Calculated properties

With harmonic transition-state theory on optB88-vdW//rev-vdW-DF2, we obtain for the reaction Al(CH3)2Cl* → Al(CH3)Cl* + CH3* on Al-terminated θ-CuAl2(001) precovered with 3.8 (Cp) per nm² (in-plane cell area 1.83 nm²) (remark: the same calculation in rev-vdW-DF2 missed its lab check on clean surfaces' barriers; the surface itself rearranges; an adsorbed state may be short-lived; the barrier may be far too high, as the path may not begin at the reactant's lowest pose; the layer rearranges into a higher form than its reference, and a lower one may exist; the search may have missed a lower arrangement of the layer; may be too fast, as any rise to the separated fragments isn't counted) a lg(k_fwd/s⁻¹) at 200 °C of -6.0, a lg(k_fwd/s⁻¹) at 300 °C of -3.1 and a lg(k_fwd/s⁻¹) at 400 °C of -1.0.
With harmonic transition-state theory on optB88-vdW//rev-vdW-DF2, we obtain for the reaction Ni(CH2CHCH2)2* → Ni(CH2CHCH2)* + CH2CHCH2* on Al-terminated NiAl(100) (remark: the same calculation in rev-vdW-DF2 missed its lab check on barriers) a lg(k_fwd/s⁻¹) at 200 °C of 13.0, a lg(k_fwd/s⁻¹) at 300 °C of 13.1, a lg(k_fwd/s⁻¹) at 400 °C of 13.1, a lg(k_rev/s⁻¹) at 300 °C, site-normalised, unit coverages of 2.7 and a log10 of the probability of reaction per surface impingement from the gas at 300 °C of 0.0.
With HSE06 on r²SCAN geometries, we obtain for an O atom (bonded to 2 In and 2 Zn; to 2 In, 1 Ga and 2 Zn without the defect; 2.84 Å from the defect) at an O vacancy holding one H (charge +1; as H on metal; the missing O was bonded to 2 In and 2 Zn; nearest metals Zn at 1.7 Å, Zn at 1.8 Å, In at 2.5 Å, In at 2.7 Å and Zn at 3.6 Å) in amorphous 3:1:1 indium-gallium-zinc oxide (remark: such values missed their lab check; a learned potential made the glass) an oxygen-17 quadrupolar coupling C_Q of -1.79 MHz.
Calculations on atomic Cr on a single ZrS₂ sheet (1T polytype, isolated adatom) with transition-state theory on rev-vdW-DF2 with r²SCAN+rVV10's prefactor (remark: the same calculation in r2SCAN+rVV10 missed its lab check on barriers; a closer site of lower spin may have been missed) yield a single-path hopping rate in the most favourable direction at 25 °C of 2.1 s⁻¹, a single-path hopping rate in the most favourable direction at 100 °C of 640 s⁻¹, a single-path hopping rate in the most favourable direction at 250 °C of 440000 s⁻¹ and a single-path hopping rate in the most favourable direction at 400 °C of 1.6e+07 s⁻¹.
With rev-vdW-DF2, we obtain for Ni(CO)₃ on Al-terminated Ni₂Al₃(101̄1) (remark: a bond is so stretched that an adsorbate may be little more than its pieces; some starts fell apart, so it may be short-lived) a net charge of the adsorbed species by Bader analysis of -3.63 e, a ΔΦ_ads at an area of 1.21 nm² per adsorbate of 0.49 eV and a highest harmonic vibrational frequency of the adsorbate of 1991 cm-1.
Calculations on AlSb:Cd (F-43m, [Cd] = 1.1×10²¹ cm⁻³, 6.25% of the Al sublattice) (periodic doping, neutral charge state, lattice vectors held at pristine r2SCAN+rVV10 values, SOC off) with LAK on r²SCAN geometries (remark: not checked against measurements) yield a doping-induced valence band edge shift (aligned at the host cores) of 0.186 eV, a Bloch spectral weight of the VB edge of 89 %, a Cd character of the VBM of 3.9 %, a ΔEC on doping (host-core aligned) of 0.094 eV, a spectral weight retained by the conduction band edge of 98 % and a Cd character of the CBM of 2.2 %.
Calculations on an In atom (bonded to 6 O at 2.05 to 2.36 Å) in amorphous-phase In₂O₃ (undefected host, quenched structure no. 6) with r2SCAN (remark: such values missed their lab check, which had only other elements; a learned potential made the glass) yield a ¹¹⁵In quadrupole coupling C_Q (eQV_zz/h) of 211 MHz and an EFG tensor asymmetry of 0.38.
Calculations on the C_P-P_In associate in zincblende InP in F4̄3m (charge 0, spin 1/2, about Cs symmetry, nucleus: P with 4 In at 2.56 to 2.57 Å, 4.33 Å from the atom with the most spin) with r²SCAN on HSE06 geometries (remark: the isotropic part lacks core polarization) yield a ³¹P isotropic hyperfine interaction a_iso of 92.6 MHz and a dipolar ³¹P hyperfine coupling T (A∥ = A_iso + 2T) of 7.87 MHz.
Calculations on hydrogen transfer to the surface (Nb(CH₃)₃Cl₂* → Nb(CH₂)(CH₃)₂Cl₂* + H*) on Si-terminated NbSi₂(101̄2) with an initial Si adatom density of 13.7 nm⁻² (in-plane cell area 1.53 nm²) with harmonic transition-state theory on r²SCAN+rVV10//rev-vdW-DF2 (remark: the same calculation in rev-vdW-DF2 missed its lab check on clean surfaces' barriers; the layer has a lower arrangement that the search missed; may be too fast, as any rise to the separated fragments isn't counted) yield a log10 of the probability of reaction per surface impingement from the gas at 300 °C of -8.4.
With RPBE at r²SCAN's lattice, we obtain for the Ca_Y-Si_Y associate in cubic Y₂O₃ in Ia3̄ (charge +1, C1 symmetry, local vibrational mode: the 3rd highest of 4, mainly a stretch of O-Si) (remark: its lab check passed, but had no case like this) a harmonic frequency of 751 cm-1.
Calculations on gaseous SnH(NH2) (name: amidohydridotin) with G0W0@ωB97X-D3(BJ)//ωB97X-D3(BJ) (remark: not checked against measurements) yield an electron binding energy of occupied level 2, numbered downward from the highest with degenerate levels taken together of 9.8 eV, an electron binding energy of occupied level 3, numbered downward from the highest with degenerate levels taken together of 11.9 eV, an electron binding energy of occupied level 4, numbered downward from the highest with degenerate levels taken together of 16.0 eV, an electron binding energy of occupied level 5, numbered downward from the highest with degenerate levels taken together of 16.2 eV and an electron binding energy of occupied level 6, numbered downward from the highest with degenerate levels taken together of 26.0 eV.
With PBEsol ΔSCF on r²SCAN+rVV10 geometries, we obtain for an N atom (in C2H6N; bonded to 2 C, and to Hf of the surface; N-C 1.45 to 1.46 Å, N-surface Hf 2.14 Å) of the adsorbed product of the step Hf(NMe2)3* → Hf(NMe2)2* + NMe2* (earlier: Hf(NMe2)4 dissociates at its bond to NMe2) on bare m-HfO₂(1̄11) surface (adsorbed at an areal density of 0.76/nm²) (remark: not checked against measurements; the product may have lower forms) a N 1s binding energy shift relative to N bonded to 2 C and one Hf in gas-phase TDMAH of -0.77 eV.